Simulation summary

ordered Sn0.5Ge0.25Si0.25O2 (Cmmm), -2.4% uniaxial strain parallel to [001]
functional: GGA-PBEsol
longest Ge bond length in the first coordination shell: 1.935 Å
mean lateral strain ε_lat: 0.804 %

SiGe (Pmma)
functional: GGA-PBE
longest Ge bond length in the first coordination shell: 2.467 Å

ordered Hf0.5Ti0.5Ge0.5Si1.5 (C2), +1% uniaxial strain parallel to [100]
functional: GGA-PBEsol
longest Ge bond length in the first coordination shell: 3.309 Å
mean lateral strain ε_lat: -0.169 %

GeSiO4 (Imm2)
functional: r²SCAN
longest Ge bond length in the first coordination shell: 1.731 Å

Ge2Si (Imma)
functional: r²SCAN
longest Ge bond length in the first coordination shell: 2.443 Å

GeSiCSn (Cm), pressurized to 5 GPa
functional: r²SCAN
longest Ge bond length in the first coordination shell: 3.079 Å
volumetric change: -6.846 %

WGeSi (C2/m), -1.2% (010) biaxial strain
functional: r²SCAN
longest Ge bond length in the first coordination shell: 2.734 Å
ε_⊥ (normal to the (010) plane): 0.643 %

ordered TiNiGe0.25Si0.75 (Pm), pressurized to 4 GPa
functional: GGA-PBEsol
longest Ge bond length in the first coordination shell: 2.615 Å
volumetric change: -2.078 %

Pt3NiGeSi3 (Pm), +1% uniaxial strain parallel to [001]
functional: r²SCAN
longest Ge bond length in the first coordination shell: 2.662 Å
mean lateral strain ε_lat: -0.322 %

ordered GeS0.5Se0.25Te0.25 (Pm), -1% (001) biaxial strain
functional: rev-vdW-DF2
longest Ge bond length in the first coordination shell: 2.625 Å
ε_⊥ (normal to the (001) plane): 0.445 %

Sn4GeSi7 (Pm), -3% (001) biaxial strain
functional: GGA-PBEsol
longest Ge bond length in the first coordination shell: 2.596 Å
ε_⊥ (normal to the (001) plane): 1.471 %

monoclinic CoGe (C2/m), +1.2% biaxial strain in the (001) plane
functional: GGA-PBEsol
longest Ge bond length in the first coordination shell: 2.521 Å
ε_⊥ (normal to the (001) plane): -0.741 %